Calculated properties

CaN2 (calcium diazenide) (I4/mmm) by r²SCAN => S11 + S12 at 0 K 5.70 1/TPa, elastic compliance S13 at 0 K -0.48 1/TPa, elastic compliance S33 at 0 K 3.26 1/TPa
Zr3Al4C6 (R-3m) by r²SCAN => S11 + S12 at 0 K 2.09 1/TPa, elastic compliance S13 at 0 K -0.43 1/TPa, elastic compliance S33 at 0 K 2.70 1/TPa
chalcopyrite InGaSb2 by r2SCAN+rVV10 => S11 + S12 at 0 K 13.3 1/TPa, elastic compliance S13 at 0 K -6.67 1/TPa, elastic compliance S33 at 0 K 20.3 1/TPa
MgZn3O4 (Pmn2_1) by r²SCAN => elastic compliance S11 at 0 K 8.15 1/TPa, elastic compliance S22 at 0 K 8.16 1/TPa, elastic compliance S33 at 0 K 7.44 1/TPa, elastic compliance S12 at 0 K -3.49 1/TPa, elastic compliance S13 at 0 K -2.40 1/TPa, elastic compliance S23 at 0 K -2.40 1/TPa
Zr2Ga (I4/mcm) by r²SCAN => S11 + S12 at 0 K 5.98 1/TPa, elastic compliance S13 at 0 K -2.76 1/TPa, elastic compliance S33 at 0 K 8.18 1/TPa
LiBC (lithium borocarbide) (P6_3/mmc) by r²SCAN => S11 + S12 at 0 K 1.37 1/TPa, elastic compliance S13 at 0 K 0.06 1/TPa, elastic compliance S33 at 0 K 5.14 1/TPa
TbMn2Si2 (I4/mmm) by r²SCAN => S11 + S12 at 0 K 5.57 1/TPa, elastic compliance S13 at 0 K -1.33 1/TPa, elastic compliance S33 at 0 K 6.00 1/TPa
BaCr2O4 (Pmmn) by r2SCAN+U => elastic compliance S11 at 0 K 5.23 1/TPa, elastic compliance S22 at 0 K 4.07 1/TPa, elastic compliance S33 at 0 K 4.85 1/TPa, elastic compliance S12 at 0 K -0.76 1/TPa, elastic compliance S13 at 0 K -1.49 1/TPa, elastic compliance S23 at 0 K -0.85 1/TPa
LiNbO3-type zinc metastannate (R3c) by r²SCAN => S11 + S12 at 0 K 2.74 1/TPa, elastic compliance S13 at 0 K -1.27 1/TPa, elastic compliance S33 at 0 K 4.92 1/TPa
2H-molybdenum diselenide by r2SCAN+rVV10 => S11 + S12 at 0 K 4.46 1/TPa, elastic compliance S13 at 0 K -1.06 1/TPa, elastic compliance S33 at 0 K 22.0 1/TPa
Zn4Se3S (R3m) by r²SCAN => S11 + S12 at 0 K 7.22 1/TPa, elastic compliance S13 at 0 K -2.22 1/TPa, elastic compliance S33 at 0 K 9.35 1/TPa
CoNi4 (R-3m) by r²SCAN => S11 + S12 at 0 K 2.11 1/TPa, elastic compliance S13 at 0 K -0.58 1/TPa, elastic compliance S33 at 0 K 2.79 1/TPa
BaLu2O4 (Pnma) by r²SCAN => elastic compliance S11 at 0 K 5.77 1/TPa, elastic compliance S22 at 0 K 4.26 1/TPa, elastic compliance S33 at 0 K 5.92 1/TPa, elastic compliance S12 at 0 K -0.84 1/TPa, elastic compliance S13 at 0 K -2.00 1/TPa, elastic compliance S23 at 0 K -1.35 1/TPa
calcite-type indium orthoborate by r²SCAN => S11 + S12 at 0 K 3.01 1/TPa, elastic compliance S13 at 0 K -1.77 1/TPa, elastic compliance S33 at 0 K 7.21 1/TPa
V2C (divanadium carbide) (P-3m1) by r²SCAN => S11 + S12 at 0 K 1.82 1/TPa, elastic compliance S13 at 0 K -0.40 1/TPa, elastic compliance S33 at 0 K 2.30 1/TPa
Cu2CdGeTe4 (I-42m) by r2SCAN+rVV10 => S11 + S12 at 0 K 16.3 1/TPa, elastic compliance S13 at 0 K -10.4 1/TPa, elastic compliance S33 at 0 K 27.5 1/TPa
GeSiO4 (P3_121) by r²SCAN => S11 + S12 at 0 K 11.8 1/TPa, elastic compliance S13 at 0 K -2.35 1/TPa, elastic compliance S33 at 0 K 9.99 1/TPa
Sc4GeTe3 (Cmmm) by r²SCAN => elastic compliance S11 at 0 K 11.0 1/TPa, elastic compliance S22 at 0 K 7.49 1/TPa, elastic compliance S33 at 0 K 10.6 1/TPa, elastic compliance S12 at 0 K -1.28 1/TPa, elastic compliance S13 at 0 K -4.81 1/TPa, elastic compliance S23 at 0 K -1.04 1/TPa
Hf5Al2C3 (R-3m) by r²SCAN => S11 + S12 at 0 K 2.71 1/TPa, elastic compliance S13 at 0 K -0.68 1/TPa, elastic compliance S33 at 0 K 3.86 1/TPa
Ba3NiO4 (R-3) by r2SCAN+U => S11 + S12 at 0 K 6.68 1/TPa, elastic compliance S13 at 0 K -3.26 1/TPa, elastic compliance S33 at 0 K 13.2 1/TPa
famatinite-type Cu3SbSe4 by r²SCAN => S11 + S12 at 0 K 14.9 1/TPa, elastic compliance S13 at 0 K -9.75 1/TPa, elastic compliance S33 at 0 K 24.9 1/TPa
alpha-BFO by r2SCAN+U => S11 + S12 at 0 K 3.20 1/TPa, elastic compliance S13 at 0 K -0.95 1/TPa, elastic compliance S33 at 0 K 7.06 1/TPa
BaSi2O5 (barium disilicate) (Pnma) by r²SCAN => elastic compliance S11 at 0 K 12.2 1/TPa, elastic compliance S22 at 0 K 7.75 1/TPa, elastic compliance S33 at 0 K 14.1 1/TPa, elastic compliance S12 at 0 K -2.33 1/TPa, elastic compliance S13 at 0 K -5.01 1/TPa, elastic compliance S23 at 0 K -0.74 1/TPa
LaPtGe (I4_1md) by r²SCAN => S11 + S12 at 0 K 7.92 1/TPa, elastic compliance S13 at 0 K -4.01 1/TPa, elastic compliance S33 at 0 K 9.66 1/TPa
YTa7O19 (yttrium heptatantalate) (P-6c2) by r²SCAN => S11 + S12 at 0 K 2.18 1/TPa, elastic compliance S13 at 0 K -0.56 1/TPa, elastic compliance S33 at 0 K 2.88 1/TPa
Gd3InO6 (R-3) by r²SCAN => S11 + S12 at 0 K 5.40 1/TPa, elastic compliance S13 at 0 K -3.42 1/TPa, elastic compliance S33 at 0 K 9.87 1/TPa
Fe2Si (P-3m1) by r²SCAN => S11 + S12 at 0 K 1.92 1/TPa, elastic compliance S13 at 0 K -0.50 1/TPa, elastic compliance S33 at 0 K 2.58 1/TPa
rhombohedral molybdenum disulphide by r2SCAN+rVV10 => S11 + S12 at 0 K 3.51 1/TPa, elastic compliance S13 at 0 K -1.04 1/TPa, elastic compliance S33 at 0 K 24.2 1/TPa
rhombohedral antimony (R-3m) by r2SCAN+rVV10 => S11 + S12 at 0 K 10.6 1/TPa, elastic compliance S13 at 0 K -6.28 1/TPa, elastic compliance S33 at 0 K 32.8 1/TPa
YNi2B2C (yttrium nickel borocarbide) (I4/mmm) by r²SCAN => S11 + S12 at 0 K 3.20 1/TPa, elastic compliance S13 at 0 K -1.52 1/TPa, elastic compliance S33 at 0 K 4.99 1/TPa
CaNb3O6 (Immm) by r²SCAN => elastic compliance S11 at 0 K 5.21 1/TPa, elastic compliance S22 at 0 K 3.52 1/TPa, elastic compliance S33 at 0 K 3.65 1/TPa, elastic compliance S12 at 0 K -1.07 1/TPa, elastic compliance S13 at 0 K -1.31 1/TPa, elastic compliance S23 at 0 K -0.92 1/TPa
LaFeSi (P4/nmm) by r²SCAN => S11 + S12 at 0 K 10.1 1/TPa, elastic compliance S13 at 0 K -6.42 1/TPa, elastic compliance S33 at 0 K 22.2 1/TPa